Formula & Space group & System & measured & Functional & Remark & Result \\
\hline
interstitial B solute at the symmetric tilt grain boundary of C11b MoSi2 with boundary plane (112) and tilt axis [1-10] & - & solute coverage of one atom per 0.82 nm² & - & DFT-PBEsol & not checked against measurements & segregation energy from an interstitial site in bulk MoSi2 (negative if bound) (most stable site) -1.81 eV \\
V_Si defect near SiO2-covered Si(001) (model 3) & - & 2.0 Å deep on the Si side of interface 2, 4 Si bonds at the site & - & DFT-r2SCAN & one site in one model; one charge is only metastable; a nearby site is lower; a lower state of another sort isn't counted; the defect moves or rebonds away from this site; includes a wider rearrangement of the stack; not converged with the cell's size; the same calculation in HSE06 missed its lab check & transition level above valence band of Si (+2/0) -0.86 eV \\
CH4 adsorbed on fluorinated rutile TiO2(110), with 5.2 terminal F and 5.2 bridging F per nm² & - & coverage 0.87 per nm², intact & - & ωB97M-V//r2SCAN+rVV10 & not checked against measurements; depends on the slab's thickness; the surface is metastable, as it has a lower form & adsorption energy (negative if bound) -0.14 eV \\
Al(111)/wz-Al0.67Sc0.33N(0001)/Al(111) heterostructure under short-circuit conditions & - & 10 cation planes thick, ordered alloy with zigzag chains of the rarer cation, fcc Al strained to fit the film, abrupt single-domain model, at the interface that the polarization points toward & - & r2SCAN+rVV10 & not checked against measurements; an electrode reconstructed & distance from the film's outermost cations to the electrode's first plane 2.69 Å; buckling of the electrode's first plane 0.08 Å; Bader charge of the nearer half of the electrode -2.95 e/nm²; mean Bader charge of the film's outermost N -2.24 e; greatest height of the film's N beyond its outermost cations -0.52 Å \\
orthorhombic IrSi & - & r²SCAN geometry, b < a < c setting & - & PBEsol + Boltzmann transport with a constant relaxation time & the same calculation in r2SCAN missed its lab check on Hall coefficients for a constant mean free path; the lattice has imaginary phonons at 295 K in one or more functionals; so anisotropic that a polycrystal's value can lie far from the mean & ordinary weak-field Hall coefficient at 295 K (negative if electron-like) (field along a) 5.69 ×10⁻¹⁰ m³/C; ordinary weak-field Hall coefficient at 295 K (negative if electron-like) (field along b) 3.30 ×10⁻¹⁰ m³/C; ordinary weak-field Hall coefficient at 295 K (negative if electron-like) (field along c) 3.75 ×10⁻¹⁰ m³/C; ordinary weak-field Hall coefficient at 295 K (negative if electron-like) (averaged over directions) 4.25 ×10⁻¹⁰ m³/C \\
initially unpassivated, dimerized diamond (100) in the symmetric (2×1) structure, after adsorbing 4.0 fluorine atoms per nm² & - & removal of one surface atom as CF(g), A = 1.01 nm² per surface cell & - & r2SCAN+rVV10 & not checked against measurements; an upper bound; its electronic state is in doubt; r2SCAN+rVV10's magnetism here may be an artefact & removal energy (at the easiest site found, with any ligands taken from the surface) 8.27 eV \\
polar Pca2₁ ZrO2 containing Sr on 3.12% of cation sites together with compensating O-site vacancies on 1.56% of O sites & - & (001)-oriented film at +3% epitaxial strain, biaxial, one Zr31SrO63 special quasirandom structure, uniform switching through the t-phase & - & DFT (LDA) & not checked against measurements; the tetragonal structure is no minimum here, so the path may pass by others & energy of the reversed state relative to the start, with the dopants left in place 15.1 meV per formula unit; spontaneous polarization (half the charge switched along c) 41.4 μC/cm² \\
amorphous 1:1:2 indium-gallium-zinc oxide & - & O atom (of a hydroxyl; neighbours Zn at 2.00 Å (which has 4 O), Zn at 2.04 Å (4 O), In at 2.39 Å (6 O); H at 0.967 Å; 0.97 Å from the defect) at an O vacancy holding two H (charge +2; as one H on metal and a hydroxyl; the missing O was bonded to 2 In and 2 Zn; nearest metals In at 2.0 Å, Zn at 2.5 Å, In at 2.8 Å, Zn at 3.1 Å and Zn at 3.5 Å) & - & DFT-r2SCAN & not checked against measurements; a learned potential made the glass; without the cell's charged background, about 0.2 eV higher per unit of positive charge; with the core hole its sign may differ & initial-state O 1s binding-energy shift (relative to its element's mean in the defect-free film) 1.36 eV; initial-state O 1s binding-energy shift (relative to the same atom without the defect) 1.53 eV \\
an isolated pair of neutral Mn and Os atoms & - & lowest electronic state found, head-on collision, by centre-of-mass energy & - & scalar-relativistic Hartree-Fock & not checked against measurements & distance of closest approach (at 300 eV) 0.851 Å; distance of closest approach (at 1000 eV) 0.641 Å; distance of closest approach (at 3000 eV) 0.4632 Å \\
bare Ru(0001) surface & - & surface Ru atom (bonded to 9 Ru, and to F of the adsorbate; level with the adsorbate-free surface's top heavy atom) beside intact adsorbed CF2, adsorbed at an areal density of 0.99/nm² & - & RPBE ΔSCF on r2SCAN+rVV10 geometries & its lab check passed, but had no case like this & core-level Ru 3d5/2 binding energy (from the Fermi level, calibrated to one measured line) 279.68 eV; core-level Ru 3d5/2 binding-energy shift (relative to the substrate's own line) -0.31 eV \\
NH2/NH3-terminated AlN(0001), with NH2 on 3/4 and NH3 on 1/4 of the topmost Al atoms & - & reaction N-H* + Hf(NMe2)4 → N-Hf(NMe2)3* + HNMe2 (Hf(NMe2)4 = tetrakis(dimethylamido)hafnium), surface cell area 1.00 nm², p = 10 Pa & - & transition-state theory on ωB97M-V//r2SCAN+rVV10 & r2SCAN+rVV10 missed its lab check on sticking probabilities; crowded by its periodic images; includes a surface proton's move; the polar slab has an unscreened field & log10 of the reverse rate constant in s⁻¹ (250 °C) 12.7 \\
(111) surface of TiN with a full oxygen overlayer where the next nitrogen layer would lie and hydrogen on every third oxygen atom & - & Hf atom (in Cl3Hf; bonded to 3 Cl, and to 3 O of the surface) of the adsorbed product of the step O-H* + HfCl4 → O-HfCl3* + HCl, adsorbed at an areal density of 1.08/nm² & - & RPBE ΔSCF on r2SCAN+rVV10 geometries & its lab check passed, but had no case like this; an idealized termination; its calibration, in a metal, may not carry over; the product may have lower forms; less sure for a transition metal in a compound & core-level Hf 4f7/2 binding energy (from the Fermi level, calibrated to one measured line) 16.55 eV \\
amorphous SiO2 on amorphous InGaZnO4 & - & In atom (bonded to 5 O at 2.03 to 2.27 Å; 4.1 Å into the amorphous InGaZnO4 from the interface) in a stack & - & PBEsol ΔSCF on HSE06 geometries & atoms' shifts narrowly missed their lab check; one small model of the interface & core-level In 3d binding-energy shift (relative to the mean line inside the amorphous InGaZnO4) 0.13 eV; initial-state part of the In 3d shift (relative to the mean line inside the amorphous InGaZnO4) 0.14 eV; final-state (screening) part of the In 3d shift (relative to the mean line inside the amorphous InGaZnO4) -0.01 eV \\
hydroxylated α-Al2O3(0001), with 15.3 bridging OH per nm² & - & surface O atom (bonded to H and 2 Al, and to Zr of the adsorbate; 0.1 Å above the adsorbate-free surface's top heavy atom) beside the adsorbed product of the step O-H* + O-ZrCl3* → (O)2ZrCl2* + HCl (earlier: ZrCl4 binds at O-H and loses Cl as HCl), coverage 0.73 per nm² & - & r2SCAN+rVV10 & the product may have lower forms & bond length O-H 0.97 Å; shortest bond length O-Al 1.86 Å; longest bond length O-Al 2.10 Å; bond length O-Zr (to the adsorbate) 2.42 Å \\
reaction C2H4* → CH2CH* + H* on Si-terminated ZrSi2(021) (axes c < a < b) & - & - & - & RPBE//rev-vdW-DF2 & the barrier may be too low, as DFT didn't follow the whole path & activation barrier from the adsorbed reactant 0.98 eV; energy of the transition state relative to the gas-phase reactant 0.46 eV \\
Cu & Fm-3m & W-B pair (W on Cu's site and interstitial B), 108-site supercell & - & RPBE on rescaled r2SCAN geometries & not checked against measurements; the lone B has another site of nearly the same energy & binding energy (of the most stable configuration found, positive if they attract) 0.670 eV \\
gas-phase reaction Al(CH3CH(CH3)O)(C2H5)2 → Al(C2H5)2 + CH3CH(CH3)O & - & - & - & a collision-limit estimate on ωB97M(2)//PBE0-D3(BJ) with Lindemann falloff & not checked against measurements & log10 of an upper bound on the rate constant in s⁻¹ (300 °C, in 100 Pa of N2) -25.4 \\
the reaction TiCl4(g) + 52/9 [Al(CH3)2Cl]2(g) + 13/2 H2(g) → Al3Ti(s) + 13/9 Al(CH3)3(g) + 52/9 Al(CH3)Cl2(g) + 4/3 AlCl3(g) + 13 CH4(g) & - & - & - & optB88-vdW//rev-vdW-DF2 & this method missed its lab check, putting depositions too far uphill & electronic reaction energy -0.07 eV; reaction free energy with each gas at 1 bar (200 °C) -4.73 eV; reaction free energy with each gas at 1 bar (300 °C) -5.82 eV; reaction free energy with each gas at 1 bar (400 °C) -6.86 eV \\
HfCl4 on clean Pd(111) & - & non-dissociative adsorption, θ = 0.95 nm⁻² & - & r2SCAN+rVV10 & - & deformation energy of the surface 0.05 eV; deformation energy of the adsorbate 1.64 eV; interaction energy of the deformed adsorbate and surface -3.93 eV; nonlocal dispersion term of the adsorption energy -0.75 eV; zero-point energy change on adsorption 0.01 eV; highest harmonic wavenumber of the adsorbate 350 cm-1 \\
CoCl2(10-14) & - & reaction Co* + 2 Cl* + Hacac(g) → Co vacancy + CoCl(acac)(g) + HCl(g) at a top Co atom (originally bonded to 5 Cl), A = 1.49 nm² per surface cell & - & RPBE//r2SCAN+rVV10 & r2SCAN+rVV10 missed its lab check on which materials etch & overall reaction energy per atom removed 0.73 eV \\
the second transition state in the aqueous oxidation of the Si-Si bond of SiH(OH)2-SiH3 (a cluster model of silicon) by H2O2 & - & 3 further explicit waters, etchant at 1 mol/L, multistep oxidation; at this point: Si-O forms, Si-Si breaks, O-O breaks and 2 H transfers & - & B3LYP-D4/C-PCM & - & Si-Si distance (bond to the leaving group) 2.438 Å; magnitude of the imaginary frequency 462 cm-1 \\
amorphous SiO2 with 4.1 OH per nm², carrying the product of O-H* + Mo(PhEt)2 → O-Mo(PhEt)(PhEt·H)* & - & reaction Mo(PhEt)(PhEt·H)* + H2 → Mo(PhEt·H)(H2)* + PhEt (with the co-reactant's H-H bond parted), 1.45 nm² cell, gas at 10 Pa & - & transition-state theory on optB88-vdW//r2SCAN+rVV10 & not checked against measurements; a lower path may exist; a structure isn't fully relaxed; one patch of a glass that a learned potential made; the adsorbed product is no minimum; the precursor's own reaction is doubtful; the slab has a lower form; with estimated vibrations & log10 of the net rate per site in s⁻¹, ignoring competing reactions (150 °C) -20.4; log10 of the net rate per site in s⁻¹, ignoring competing reactions (250 °C) -15.0; log10 of the net rate per site in s⁻¹, ignoring competing reactions (350 °C) -11.4; log10 of the net rate per site in s⁻¹, ignoring competing reactions (450 °C) -8.8 \\
NH2⁻ formation from WCl(NH2) by gas-phase DEA with loss of neutral WCl & - & - & - & r2SCAN-D4//ωB97X-D3(BJ) & not checked against measurements; a ground state's spin is unsure & thermochemical threshold energy at 0 K 3.55 eV \\
reaction of HF2⁻ with the cyclic SiF2O(SiH2O)2 cluster in water (strained SiO2 model, breaking the Si–O bond of SiF2-O) & - & 3 additional explicit water molecules, 1 M etchant, associative pathway, not the lowest path found & - & r2SCAN-D4/SMD//B3LYP-D4 & this method missed its lab check & Gibbs energy barrier at 25 °C (largest rise from the reactants or any minimum reached first) 16.9 kJ/mol \\
Ta vacancy on Al/Ta-terminated D022 Al3Ta(112) & - & ideal truncation of the bulk crystal & - & DFT-PBEsol & the same calculation in r2SCAN missed its lab check on pure metals' adatoms & migration barrier (along [11-1]) 5.80 eV \\
orthorhombic WO2 & Pnma & - & WO2 (P21/c): formation enthalpy -587 kJ/mol & RPBE//rev-vdW-DF2 & not checked against measurements & formation energy -1.71 eV/atom \\
Si & - & vacancy paired with substitutional Se, charge -1, spin 1/2, about Cs symmetry, nucleus: Si with 3 Si at 2.36 to 2.43 Å, with the most spin, mean of 2 alike & - & DFT-HSE06 & sensitive to the k-mesh; the isotropic part lacks core polarization & isotropic ²⁹Si hyperfine coupling a -494 MHz; axial ²⁹Si hyperfine coupling b (A∥ = a + 2b) -20.9 MHz \\
P at a subsurface interstitial site of Ir(111) & - & 1.7 P atoms/nm², lowest-energy site 2.15–4.3 Å below the surface & - & RPBE on rescaled rev-vdW-DF2 geometries & the same calculation in rev-vdW-DF2 missed its lab check on pure metals; a host atom moved far off its site & absorption energy (P taken from gaseous PH3 minus 3/2 H2, negative if exothermic) 2.71 eV; energy relative to P on the surface 4.63 eV \\
YAu2 & I4/mmm & - & - & r2SCAN + Boltzmann transport & this method missed its lab check & phonon-limited resistivity at 673 K (along a) 28.1 μΩ cm; phonon-limited resistivity at 673 K (along c) 21.3 μΩ cm; phonon-limited resistivity at 673 K (averaged over directions) 25.4 μΩ cm \\
InGaZnO4 & P2/m & Zn-site Li paired with O-site F, chemically ordered cations, lowest-energy relaxed structure in each charge state & - & DFT-HSE06 & the supercell may bias an open shell's anisotropy; not checked against measurements & lowest principal value of the elastic dipole (positive if it expands the crystal) (charge +1, Fermi level at the valence band top) 1.7 eV; middle principal value of the elastic dipole (positive if it expands the crystal) (charge +1, Fermi level at the valence band top) 1.8 eV; highest principal value of the elastic dipole (positive if it expands the crystal) (charge +1, Fermi level at the valence band top) 2.8 eV \\
CuAu I & - & (101) single crystal, transport along [010], fully diffuse surface scattering (p = 0) & - & RPBE + a Boltzmann size-effect model & not checked against measurements; its bulk resistivity comes from a calculation that missed its lab check; the lattice has imaginary phonons at 295 K in one or more functionals & thin-film resistivity at 295 K (5 nm thick) 8.93 μΩ cm; thin-film resistivity at 295 K (10 nm thick) 6.50 μΩ cm; thin-film resistivity at 295 K (20 nm thick) 5.08 μΩ cm \\
MgO & Fm-3m & As on Mg's site, charge +1, no free-carrier scattering, 1e20 defects/cm³ & - & r2SCAN + T-matrix and Boltzmann transport & this method missed its lab check on dopants that give free carriers & mean phonon-defect scattering rate from the mass change alone (2 THz) 0.50 ns⁻¹; mean phonon-defect scattering rate from the mass change alone (3 THz) 4.0 ns⁻¹; mean phonon-defect scattering rate from the mass change alone (4 THz) 28 ns⁻¹; mean phonon-defect scattering rate from the mass change alone (6 THz) 160 ns⁻¹; mean phonon-defect scattering rate from the mass change alone (8 THz) 35 ns⁻¹; mean phonon-defect scattering rate from the mass change alone (12 THz) 19 ns⁻¹ \\